First-principles data

| crystal | space group | case | theory | remark | result | experiment |
|---|---|---|---|---|---|---|
| zinc selenide (ZnSe) | - | iron-for-zinc substitution, 1 in 27 | r2SCAN+rVV10 | doubtful: the run may have ended in a false, metastable or unconverged electronic or spin state | computed widest gap near the Fermi level 0.932 eV; computed gap between filled and empty levels 0.000 eV | undoped ZnSe (F-43m): band gap = 2.7 eV (bulk) |
| V2AgO6 | P-1 | (100) surface, 10.4 Å film | r2SCAN | - | largest spin moment on one atom 0.459 μB | - |
| Ti3Pt3GeSi2 | Imm2 | neutral Ti vacancy (site 2 of 2), 36-atom cell, from the pure elements | HSE06 | doubtful: it includes the strain energy of another functional's geometry | formation energy 5.1 eV | - |
| Y6RhZn5 | C2/m | Au substituting for Zn (next to 8 Y and 6 Zn), 1 in 15 | HSEsol | - | density of states within about 0.4 eV of the Fermi level 0.518 states/eV per atom | - |